DFT results

Q: What does r2SCAN+rVV10 give for a (011)-oriented surface of CuAsTe in Pnma, orthorhombic?
A: The surface formation energy is 0.50 J/m^2.

Q: What does Boltzmann equation in PET-MAD, on a structure that the potential relaxed and DFT didn't give for InSbSi2Te6 in P312, trigonal (temperature: 300)?
A: The relative coherence contribution to the lattice thermal conductivity at 300 K (BTE, machine-learned potential) is 4.29 %, the fractional four-phonon scattering rate Γ4/Γ_tot of heat-carrying phonons at 300 K from the Boltzmann transport equation (BTE) using an ML interatomic potential is 4.4 %, the phonon mean free path at 50% cumulative lattice thermal conductivity at 300 K (BTE, machine-learning potential) is 54.5 nm, the a-axis lattice thermal conductivity at 300 K (BTE, machine-learned potential) is 2.74 W/m·K, the lattice contribution to the thermal conductivity along b at 300 K (Boltzmann transport, ML interatomic potential) is 2.74 W/m·K and the lattice contribution to the c-axis thermal conductivity at 300 K from Boltzmann transport theory with a machine learning potential (MLP) is 0.67 W/m·K.